hexagonal CrAgCs2Cl6
functional: r2SCAN+U
mean atomic volume: 28 Å³ per atom

Be(HCO2)2 (I-42d)
functional: PBE
mean atomic volume: 24 Å³ per atom